We ran r²SCAN on InWMoO4 in P1 and found that its net spin moment is 0.0 μ_B/atom.

We ran r²SCAN on In5Ta8N10 in P4/n and found that its mass density is 10.54 g/cm3, its formation energy with respect to competing phases is 217 meV per atom, its cohesive energy is 6.19 eV/atom and its N(EF) is 0.31 per eV per atom.

We ran r²SCAN on YFeNiSi₂ in I-4m2 and found that its V/N is 15 A^3/atom.

When GdAl₂₃GeSi₅O₄₈ in Pm is calculated with r²SCAN, the bulk modulus B is 200 GPa.

When the (110) surface plane of Zr₃Ni₃Sb₄ in I-43d is calculated with r²SCAN (remark: on (110), nearest to Ni and Zr), the CH₄ dissociated-state energy with the fragments next to each other (r2SCAN meta-GGA) is -0.15 eV.

We ran r2SCAN+rVV10 on AgBe₂Au₃O₈ in P2₁/m and found that its formation energy is -1.0 eV/atom.

When RbSr₆InNb₁₆O₃₂ in Pm is calculated with r²SCAN, the V/N is 14 A^3/atom.

When Ti₄GaPb₂C₂ in P6₃/mmc is calculated with r²SCAN, the mass density is 7.54 g/cm3, the cohesive energy is 5.31 eV/atom and the N(EF) is 0.486 per eV per atom.

We ran r2SCAN+rVV10 on the (0001) surface plane of ThNF in R-3m and found that its IP is 4.2 eV.

We ran r²SCAN on Cu₂Fe₃S₁₀ in P1 (remark: the magnetic order is undecided) and found that its largest site-resolved magnetic moment is 0.35 Bohr magnetons, its magnetization is 0.05 T, its absolute spin polarisation at the Fermi level is 33 % and its min(E_non-FM) − EFM is 0.0 meV per magnetic atom.

When Ta₅Cr₂C₅ in I4/mmm (non-spin-polarized) is calculated with r²SCAN, the V/N is 11 A^3/atom.

We ran r2SCAN+U+rVV10 on Cu2TaO4 in P-1 and found that its formation energy is -1.9 eV/atom.